Computed values

| crystal | space group | functional | E_form [eV atom⁻¹] |
|---|---|---|---|
| cubic K2TeCl6 | No. 225 | r²SCAN+rVV10 | -1.51 |